When Ba7Rh(BO3)6 (R-3, #148) is calculated with r2SCAN meta-GGA, the VBM offset between the two spin channels is 0.16 eV and the spin splitting between the conduction band edges is 2.08 eV. We ran r²SCAN+U on Ba2NiSbO6 (Fm-3m, #225) and found that its calculated energy gap including spin-orbit interaction is 0.00 eV. We ran r²SCAN+U on CaV5O7 (P21/c, #14) and found that its maximum spin moment within an atomic sphere is 2.07 Bohr magnetons. We ran r²SCAN with spin–orbit coupling on Rb6(PF6)F6 (R-3, #148) and found that its anisotropy constant K is 0.029 MJ/m³ and its magnetocrystalline anisotropy (MCA) is 0.013 meV per magnetic atom. We ran r²SCAN+rVV10 on Cr2VTe6 (C2/m) and found that its bare plasma frequency ω_pl is 2.51 eV, its RMS Fermi velocity is 4.20 ×10⁵ m/s, its electrical resistivity times electron MFP is 36.5 ×10⁻¹⁶ Ω m², its plasma frequency along the direction where it is lowest is 1.61 eV, its largest principal value of ω_p is 3.20 eV and its ρ_0λ along the best axis is 20.3 ×10⁻¹⁶ Ω m². When Ba6SbSe2I3 (C2/m) is calculated with r²SCAN+rVV10, the formation energy is -1.91 eV per atom. We ran r2SCAN meta-GGA on Ba2CaWN4 (Fddd) and found that its mean Ba Bader volume is 25.3 Å3, its mean Ca Bader volume is 12.3 Å3, its mean W Bader volume is 12.2 Å3 and its mean N Bader volume is 17.7 Å3. When RaNbF6 (C2/m, #12) is calculated with r2SCAN meta-GGA, the minimum Nb–F interatomic distance is 1.97 Å and the minimum Ra–F interatomic distance is 2.83 Å. When the 121Sb Mössbauer spectrum of InAlSb2 (P-4m2, #115) is calculated with r²SCAN+rVV10, the antimony isomer shift referenced to InSb is 0.97 mm/s, the Sb quadrupole coupling constant is 1.26 mm/s, the principal EFG component V_zz at the Sb site is -2.88 ×10²¹ V/m² and the η of the EFG at Sb is 0.67. We ran r²SCAN+U on Sr2MnSnO6 (Fm-3m, #225) and found that its η of the EFG at Sn is 0.00, its principal EFG component V_zz at the O site is 11.1 ×10²¹ V/m², its η of the EFG at O is 0.00, its abs(C_Q) for O is 6.85 MHz and its position of the highest-frequency peak in the oxygen NQR spectrum is 2.05 MHz. When NaScS2 (R-3m, #166) is calculated with r2SCAN meta-GGA, the pressure derivative of the band gap is -30.8 meV/GPa, the calculated hydrostatic deformation potential of the gap (dE_g/dlnV) is 1.72 eV, the calculated V(∂E_g^dir/∂V) is -0.24 eV and the bulk modulus of elasticity is 55.7 GPa. When the 193Ir Mössbauer spectrum of MgIr6Ga5 (Cmmm) is calculated with r2SCAN meta-GGA, the ⟨δ⟩ relative to Ir metal is -1.12 mm/s. When Yb2CuPo2O6(SO4)2 (P-1) is calculated with r²SCAN+U, the total magnetic moment per atom is 0.00 μ_B/atom. When TlGaZrCl6 (P-31c, #163) is calculated with r2SCAN meta-GGA, the non-SOC r2SCAN band gap is 2.76 eV. When TiNbSnC (P63mc, #186) is calculated with r2SCAN meta-GGA, the small-sphere absorption in water over the 400–700 nm range is 13 μm²/μm³ and the small-sphere absorption in water over the 700–1350 nm range is 6.7 μm²/μm³. We ran r²SCAN+rVV10 on BiMgInCl6 (P-31c, #163) and found that its electron effective mass for density of states calculations is 1.1 m₀, its conduction-band effective DOS at 300 K is 2.7e+19 cm^-3, its energy separation between the two lowest conduction bands is 0.09 eV, its m_h is 1.1 m₀, its m*_DOS,h is 1.7 m₀ and its 300 K effective density of valence-band states N_V is 5.7e+19 cm^-3. We ran r²SCAN+rVV10 on Tl2InPuCl8 (P2/m, #10) and found that its μ_0M_s is 0.16 T. When CsKThF6 (P-31c, #163) is calculated with r2SCAN meta-GGA, the principal EFG component V_zz at the F site is 0.76 ×10²¹ V/m² and the η of the EFG at F is 0.21. We ran r²SCAN+U on Co3(P2O7)2 (P21/c, #14) and found that its stiffness coefficient c44 is 62.5 GPa, its stiffness coefficient c55 is 50.4 GPa, its stiffness coefficient c66 is 52.9 GPa, its stiffness coefficient c15 is 12.1 GPa, its stiffness coefficient c25 is -2.7 GPa and its stiffness coefficient c35 is 15.3 GPa. We ran r2SCAN meta-GGA on Sc6Rh5Ge (Immm, #71) and found that its D(E_F) is 0.37 per eV per atom. We ran r2SCAN meta-GGA on Zr3Cu2In3 (P-62m, #189) and found that its Zr 4d projected DOS at the Fermi level (states/eV per Zr atom) is 1.43, its Cu 3d projected DOS at the Fermi level (states/eV per Cu atom) is 0.25, its In 5s projected DOS at the Fermi level (states/eV per In atom) is 0.011 and its In 5p projected DOS at the Fermi level (states/eV per In atom) is 0.20. When K2ZnBr3Cl (P21/m) is calculated with r²SCAN+rVV10, the mean atomic volume is 30.8 Å3/atom. We ran r2SCAN meta-GGA on L21 Rh2FeSn and found that its mean atoms-in-molecules (AIM) charge on Rh is -0.70 e, its mean atoms-in-molecules (AIM) charge on Fe is 0.71 e and its mean atoms-in-molecules (AIM) charge on Sn is 0.69 e. When NbPd6In (P4/mmm, #123) is calculated with r2SCAN meta-GGA, the interband part of Im ε(ω) at a photon energy of 3 eV is 18 and the interband part of Im ε(ω) at a photon energy of 5 eV is 6.9. We ran r2SCAN meta-GGA on filled skutterudite NdOs4P12 and found that its interband part of Im ε(ω) at a photon energy of 0.5 eV is 21, its interband part of Im ε(ω) at a photon energy of 0.75 eV is 9.6, its interband part of Im ε(ω) at a photon energy of 1 eV is 4.7, its interband part of Im ε(ω) at a photon energy of 1.25 eV is 4.3, its interband part of Im ε(ω) at a photon energy of 1.5 eV is 4.1 and its interband part of Im ε(ω) at a photon energy of 2 eV is 13. We ran r2SCAN meta-GGA on Li8CuN3 (C2/m, #12) and found that its mean atomic volume is 10.7 Å3/atom. When CaCrC (P4/nmm, #129) is calculated with r²SCAN+rVV10, the small-sphere absorption in water over the 400–700 nm range is 23 μm²/μm³ and the small-sphere absorption in water over the 700–1350 nm range is 8.9 μm²/μm³. We ran r²SCAN+rVV10 on RbCuCdSe2 (Cmme, #67) and found that its m_h* (∥ b) is 0.83 m₀, its m_h* (∥ a) is 1.6 m₀ and its hole effective mass along the c axis is 2.0 m₀. We ran r²SCAN+U shifted to the HSE06 gap on ZnVMoO4 (C2/c, #15) and found that its refractive index at 589 nm at 56° to the c axis is 2.21, its RI at 589 nm (along b) is 2.33 and its index of refraction at 589 nm along a principal axis tilted 12° from a is 2.35. When Y2Zr2O5S2 (I4/mmm, #139) is calculated with r2SCAN meta-GGA, the mean atomic volume is 16.7 Å3/atom. We ran r²SCAN with spin–orbit coupling on C22H14Cl2O (Pc) and found that its E_g (r2SCAN+SOC) is 2.02 eV. When BaLa2ZnO5 (I4/mcm) is calculated with r2SCAN meta-GGA, the electron effective mass is 0.95 m₀.